With PBEsol on HSE06 geometries, we obtain for the complex formed by an O vacancy and Hf-site Sr in ordered Hf$_{0.5}$Zr$_{0.5}$O$_{2}$ (space group Pc, #7) (polar orthorhombic phase, Hf and Zr in alternate (001) planes, charge +1, spin 1/2, on the O site with 2 Hf and 1 Zr at a mean 2.11 Å, about C1 symmetry, nucleus: Sr with 7 O at 2.30 to 2.72 Å, part of the defect, 2.65 Å from the atom with the most spin) (remark: this charge is never the stable one) a ⁸⁷Sr quadrupolar coupling constant C$_{Q}$ of -114 MHz and a Voronoi spin population of the atom of 0.008 electrons.